[RPBE + transition-state theory with r2SCAN vibrations] Al₃Hf (I4/mmm, No. 139), Hf_Al-V_Al pair, TiAl3 prototype, Pearson symbol tI8 (remark: the same calculation in r2SCAN missed its lab check on diffusion in compounds; its lowest form is Hf vacancy plus 2 × Hf on Al's site): base-10 logarithm of the point-defect diffusivity (cm²/s) at 300 °C for migration within the basal plane = -16.1
[PBEsol + transition-state theory with r2SCAN vibrations] V_Si on the Si–Zr-terminated C49 ZrSi₂(001) surface, ideal truncation of the bulk crystal (remark: the same calculation in r2SCAN missed its lab check on pure metals' adatoms; this ideal face wouldn't be stable in equilibrium): log10 D_defect (cm²/s) at 300 °C, ∥ [100] = -10.4, log₁₀ δD (surface mass transport, cm³/s, 100 °C, along [100], stoichiometric) = -36.1, log₁₀ δD (surface mass transport, cm³/s, 300 °C, along [100], stoichiometric) = -27.0, log₁₀ δD (surface mass transport, cm³/s, 400 °C, along [100], stoichiometric) = -24.4
[RPBE + transition-state theory with r2SCAN vibrations] Re₂Al (I4/mmm, No. 139), Al self-interstitial (Alᵢ) (remark: the same calculation in r2SCAN missed its lab check on diffusion in compounds; a lower path may exist): base-10 logarithm of the point-defect diffusivity (cm²/s) at 300 °C for migration within the basal plane = -4.3
[PBEsol + transition-state theory with r2SCAN vibrations] the Ni vacancy on Al/Ni-terminated CsCl-type NiAl(110), ideal cut (remark: the same calculation in r2SCAN missed its lab check on pure metals' adatoms): log10 D_defect (cm²/s) at 300 °C, ∥ [001] = -19.0, log₁₀ δD (surface mass transport, cm³/s, 100 °C, along [001], stoichiometric) = -45.7, log₁₀ δD (surface mass transport, cm³/s, 300 °C, along [001], stoichiometric) = -32.9, log₁₀ δD (surface mass transport, cm³/s, 400 °C, along [001], stoichiometric) = -29.3
[RPBE + transition-state theory with r2SCAN vibrations] aluminum adatom on the aluminum-terminated (111) face of C15-phase Al₂Sc, ideal bulk truncation, energetically most favorable termination (remark: the same calculation in r2SCAN missed its lab check on pure metals' adatoms): log10[D_defect (cm²/s)] at T = 300 °C = -8.3, decimal logarithm of the thickness-weighted surface mass diffusivity δD in cm³/s at 100 °C in the stoichiometric crystal = -29.5, decimal logarithm of the thickness-weighted surface mass diffusivity δD in cm³/s at 300 °C in the stoichiometric crystal = -22.4, decimal logarithm of the thickness-weighted surface mass diffusivity δD in cm³/s at 400 °C in the stoichiometric crystal = -20.5
[r2SCAN + transition-state theory with r2SCAN vibrations] IrSi (Pnma), Ir vacancy (remark: this method missed its lab check on diffusion in compounds; the perfect crystal would probably distort at 0 K; a lower path may exist; the crystal distorts easily, so it may depend on the cell; an unusually small prefactor, for which the harmonic approximation is untested): base-10 logarithm of the c-axis defect diffusivity in cm²/s at 300 °C = -30.0
[RPBE + transition-state theory with r2SCAN vibrations] the Cu adatom on Al-terminated θ-CuAl2(211), ideal cut, lowest-energy termination (remark: the same calculation in r2SCAN missed its lab check on pure metals' adatoms; a lower path may exist; this ideal face wouldn't be stable in equilibrium): lg D_defect (D in cm²/s, 300 °C, ⊥ [1̄11]) = -9.4
[r2SCAN + transition-state theory with r2SCAN vibrations] ruthenium adatom on the (0001) face of hcp ruthenium, ideal truncation of the bulk crystal (remark: this method missed its lab check; uses lower magnetic states in which it wasn't relaxed): log10[D_defect (cm²/s)] at T = 300 °C = -7.1, decimal logarithm of the surface diffusion product δD_s in cm³/s at 100 °C = -35.5, decimal logarithm of the surface diffusion product δD_s in cm³/s at 300 °C = -26.6, decimal logarithm of the surface diffusion product δD_s in cm³/s at 400 °C = -24.2
[PBEsol + transition-state theory with r2SCAN vibrations] Cu₂Al₃ (P3̄m1, No. 164), vacancy on the Al sublattice (V_Al) (remark: the same calculation in r2SCAN missed its lab check on diffusion in compounds; its lowest form is Cu vacancy plus Cu on Al's site): base-10 logarithm of the point-defect diffusivity (cm²/s) at 300 °C for migration within the basal plane = -10.5
[PBEsol + transition-state theory with r2SCAN vibrations] niobium disilicide (P6₂22, No. 180), V_Nb-V_Si divacancy (remark: the same calculation in r2SCAN missed its lab check on diffusion in compounds; a lower path may exist): base-10 logarithm of the point-defect diffusivity (cm²/s) at 300 °C for migration within the basal plane = -22.5
[PBEsol + transition-state theory with r2SCAN vibrations] Lu vacancy on the Lu-terminated C15-Al₂Lu(100) surface, ideal bulk truncation, energetically most favorable termination (remark: the same calculation in r2SCAN missed its lab check on pure metals' adatoms; a lower path may exist; this ideal face wouldn't be stable in equilibrium): log₁₀ D_defect (cm²/s, 300 °C, faster of two orthogonal surface axes) = -19.7
[RPBE + transition-state theory with r2SCAN vibrations] dizirconium silicide (I4/mcm, No. 140), Zr self-interstitial (Zrᵢ) (remark: the same calculation in r2SCAN missed its lab check on diffusion in compounds): base-10 logarithm of the c-axis defect diffusivity in cm²/s at 300 °C = -4.9
[PBEsol + transition-state theory with r2SCAN vibrations] the Mo vacancy on Mo/Si-terminated A15 Mo3Si(100), ideal cut, lowest-energy termination (remark: the same calculation in r2SCAN missed its lab check on pure metals' adatoms): log10 of the defect diffusion coefficient in cm²/s at 300 °C along the slower of two orthogonal surface directions = -27.5, log10 of the surface mass-transfer diffusivity δD in cm³/s at 100 °C along the slower-diffusing of two orthogonal surface axes of a stoichiometric crystal = -61.5, log10 of the surface mass-transfer diffusivity δD in cm³/s at 300 °C along the slower-diffusing of two orthogonal surface axes of a stoichiometric crystal = -42.9, log10 of the surface mass-transfer diffusivity δD in cm³/s at 400 °C along the slower-diffusing of two orthogonal surface axes of a stoichiometric crystal = -37.8
[RPBE + transition-state theory with r2SCAN vibrations] Si adatom on (100)-oriented B20 RhSi with a mixed Rh/Si outermost layer, ideal bulk truncation, energetically most favorable termination (remark: the same calculation in r2SCAN missed its lab check on pure metals' adatoms): log₁₀ D_defect (cm²/s, 300 °C, faster of two orthogonal surface axes) = -5.7, log10 of the surface mass-transport diffusivity δD (cm³/s) at 100 °C along the faster of two perpendicular surface axes of the stoichiometric crystal = -29.0, log10 of the surface mass-transport diffusivity δD (cm³/s) at 300 °C along the faster of two perpendicular surface axes of the stoichiometric crystal = -22.0, log10 of the surface mass-transport diffusivity δD (cm³/s) at 400 °C along the faster of two perpendicular surface axes of the stoichiometric crystal = -20.1
[PBEsol + transition-state theory with r2SCAN vibrations] the Al adatom on Ca-terminated C15 Al2Ca(311), ideal cut, lowest-energy termination (remark: the same calculation in r2SCAN missed its lab check on pure metals' adatoms; this ideal face wouldn't be stable in equilibrium): log10 D_defect (cm²/s) at 300 °C, ∥ [01̄1] = -9.4
[r2SCAN + transition-state theory with r2SCAN vibrations] Al vacancy on Al-terminated D513 Ni2Al3(10-10), ideal bulk truncation, energetically most favorable termination (remark: this method missed its lab check on pure metals' adatoms): log10 D_defect (cm²/s) at 300 °C, ∥ [010] = -14.7, log₁₀ δD (surface mass transport, cm³/s, 100 °C, along [010], stoichiometric) = -41.7, log₁₀ δD (surface mass transport, cm³/s, 300 °C, along [010], stoichiometric) = -30.2, log₁₀ δD (surface mass transport, cm³/s, 400 °C, along [010], stoichiometric) = -27.0
[r2SCAN + transition-state theory with r2SCAN vibrations] the Al vacancy on Al/Rh-terminated CsCl-type RhAl(110), ideal cut (remark: this method missed its lab check on pure metals' adatoms): log10 D_defect (cm²/s) at 300 °C, ∥ [001] = -13.1, log₁₀ δD (surface mass transport, cm³/s, 100 °C, along [001], stoichiometric) = -51.4, log₁₀ δD (surface mass transport, cm³/s, 300 °C, along [001], stoichiometric) = -36.8, log₁₀ δD (surface mass transport, cm³/s, 400 °C, along [001], stoichiometric) = -32.7
[r2SCAN + transition-state theory with r2SCAN vibrations] the Al vacancy on La-terminated C15 Al2La(331), ideal cut, lowest-energy termination (remark: this method missed its lab check on pure metals' adatoms; uses lower magnetic states in which it wasn't relaxed; this ideal face wouldn't be stable in equilibrium): log10 D_defect (cm²/s) at 300 °C, ∥ [1̄10] = -10.5, log₁₀ δD (surface mass transport, cm³/s, 100 °C, along [1̄10], stoichiometric) = -31.4, log₁₀ δD (surface mass transport, cm³/s, 300 °C, along [1̄10], stoichiometric) = -23.7, log₁₀ δD (surface mass transport, cm³/s, 400 °C, along [1̄10], stoichiometric) = -21.5
[r2SCAN + transition-state theory with r2SCAN vibrations] Ir surface vacancy at the fcc Ir (331) surface, ideal truncation of the bulk crystal (remark: this method missed its lab check on pure metals' adatoms): log10 D_defect (cm²/s) at 300 °C, ∥ [1̄10] = -18.0, common logarithm of the surface mass-transport product δD (cm³/s) for diffusion along [1̄10] at 100 °C = -45.0, common logarithm of the surface mass-transport product δD (cm³/s) for diffusion along [1̄10] at 300 °C = -32.6, common logarithm of the surface mass-transport product δD (cm³/s) for diffusion along [1̄10] at 400 °C = -29.2
[r2SCAN + transition-state theory with r2SCAN vibrations] the Al adatom on fcc Al(311), ideal cut (remark: this method missed its lab check; a lower path may exist; no saddle was resolved above the path's highest minimum; the saddle point is unconfirmed): lg D_defect (D in cm²/s, 300 °C, ⊥ [01̄1]) = -8.6, log₁₀(δD_s,⊥ / cm³ s⁻¹) at 100 °C, perpendicular to [01̄1] = -23.4, log₁₀(δD_s,⊥ / cm³ s⁻¹) at 300 °C, perpendicular to [01̄1] = -18.5, log₁₀(δD_s,⊥ / cm³ s⁻¹) at 400 °C, perpendicular to [01̄1] = -17.2
[r2SCAN + transition-state theory with r2SCAN vibrations] TiSi2 (Cmcm), Ti vacancy (remark: this method missed its lab check on diffusion in compounds; a lower path may exist): base-10 logarithm of the c-axis defect diffusivity in cm²/s at 300 °C = -36.8
[RPBE + transition-state theory with r2SCAN vibrations] CoSi (P213), Si on Co's site paired with one Co vacancy (remark: the same calculation in r2SCAN missed its lab check on diffusion in compounds): log10 D_d (D_d in cm²/s, diffusivity of the defect itself, T = 300 °C) = -27.6
[r2SCAN + transition-state theory with r2SCAN vibrations] CuAl (C2/m), Al on Cu's site paired with one Cu vacancy, cell with β = 125° (remark: this method missed its lab check on diffusion in compounds; a lower path may exist): log10 D_d ∥ b (defect diffusivity in cm²/s, T = 300 °C) = -15.8
[r2SCAN + transition-state theory with r2SCAN vibrations] yttrium monosilicide (Cmcm, No. 63), Si self-interstitial (Siᵢ) (remark: this method missed its lab check on diffusion in compounds; a lower path may exist): base-10 logarithm of the c-axis defect diffusivity in cm²/s at 300 °C = -9.0